Br-passivated Si(001)-(2×1), neutral Ge atom on Si's site, slab model with a 2.36 nm² lateral cell; r2SCAN+rVV10; mean length of the Ge atom's bonds to the host (in the top atomic layer): 2.42 Å; mean length of the Ge atom's bonds to the host (in the second atomic layer): 2.40 Å; mean length of the Ge atom's bonds to the host (in the third atomic layer (between the dimer rows)): 2.41 Å; mean length of the Ge atom's bonds to the host (in the third atomic layer (under a dimer row)): 2.38 Å; mean length of the Ge atom's bonds to the host (in the fourth atomic layer (between the dimer rows)): 2.41 Å; mean length of the Ge atom's bonds to the host (in the fourth atomic layer (under a dimer row)): 2.37 Å
GaN(11-20) clean surface, reaction Ge (adatom) + Ga (top layer) → Ge (top layer) + Ga (adatom) (incorporation of an adatom), slab model with a 1.14 nm² lateral cell; r2SCAN+rVV10; mean length of the Ge atom's bonds to the host (as an adatom): 2.43 Å; mean length of the Ge atom's bonds to the host (in the top layer): 2.10 Å